Computed values

| Compound | Space group | Functional | Alloy formation enthalpy from the P-43m parent compounds CrCu₃Se₄ and CrCu₃Te₄ [meV per atom] | ν_VRH | Longitudinal sound velocity vl (polycrystalline) [km/s] | S-wave velocity of the polycrystalline material [km/s] | ΘD (elastic) [K] |
|---|---|---|---|---|---|---|---|
| Cu₃CrTe₃Se | R3m | DFT-PBEsol | 0.196 | 0.283 | 2.986 | 1.642 | 189.9 |